Ni₂Al₅ (C2/c) by TASK → electronic density of states near the Fermi level (within about 0.4 eV) 0.254 states/eV per atom
Au₃Sn₂Bi₂ (C2/m) by HSE06 hybrid DFT (remark: doubtful: it includes the strain energy of another functional's geometry) → formation energy -0.06 eV per atom
MgRh6Si4 (P-6m2), neutral Si-on-Rh antisite (5-fold site), 33-atom cell by rSCAN → electronic density of states near the Fermi level (within about 0.4 eV) 0.327 states/eV per atom
FeCo5Pd (R3m) by GGA-PBEsol → mean atomic volume 11.3 Å³/atom
FeCo₂S₄ (I4₁/amd), substitutional copper on the iron site (Cu_Fe), 1 in 4 by SOGGA → electronic density of states near the Fermi level (within about 0.4 eV) 0.603 states/eV per atom
Au₆In₃Sb₂ (P2₁/c) by GGA-PBEsol → electronic density of states near the Fermi level (within about 0.4 eV) 0.334 states/eV per atom
Au₄GeSb₃ (Pm3̄m), neutral germanium on the gold site (Ge_Au) (next to 6 Sb), 32-atom cell by LAK (remark: doubtful) → electronic density of states near the Fermi level (within about 0.4 eV) 0.454 states/eV per atom
TiAgAl2 (I-4m2), neutral Ti vacancy, 36-atom cell by HSE06 hybrid DFT → electronic density of states near the Fermi level (within about 0.4 eV) 0.597 states/eV per atom
AlB2-type ScB2, Na at the Sc position, 1 in 8 by optB88-vdW → electronic density of states near the Fermi level (within about 0.4 eV) 0.250 states/eV per atom
InGaTe₅ (Cmc2₁) by TPSSh (remark: doubtful: it includes the strain energy of another functional's geometry) → energy of mixing ΔE_mix (reference states: Ga₂Te₅ and In₂Te₅, both in space group Cmc21) 1.116 meV/atom
Pt₆Ni₅P(001) surface (Immm), 11.5 Å film by BEEF-vdW → computed E_gap 0.00 eV
CaB₂C₂ (I4/mcm) by HSE06 hybrid DFT → compression modulus 141 GPa
SrWO₄ (C2/c), substitutional gold on the tungsten site (Au_W), 1 in 4 by BLYP → net spin magnetisation per cell 3 Bohr magnetons, max. atomic spin moment ms 0.596 Bohr magnetons
Cr₂AgSe₄ (I4₁/amd) by HSE06 hybrid DFT → max. atomic spin moment ms 3.140 Bohr magnetons
Sc₄PdCu₂Ga(101̄0) surface (R3̄m), 6.6 Å film by HISS → computed E_gap 0.00 eV
YAgIn₅ (P4/mmm), substitutional copper on the silver site (Cu_Ag), 1 in 4 by r2SCAN meta-GGA → lattice constant a 4.776 Å, c lattice constant 7.430 Å, average of the 8 shortest interatomic distances from the doping site 2.771 Å, atomic volume change ΔΩ/Ω0 -1.521 %